We ran HSE06+D3 on TiGeTe4 (Cmc21) and found that its cell volume per atom is 25.6 Å^3/atom. We ran G0W0 from r²SCAN on Ti$_2$GeC MAX phase (start: r²SCAN) and found that its Fermi-level renormalisation factor Z from single-shot GW on r²SCAN is 0.69, its G0W0/r2SCAN relative band narrowing at E$_F$ is -1 % and its occupied bandwidth from G₀W₀ on top of r²SCAN is 6.47 eV.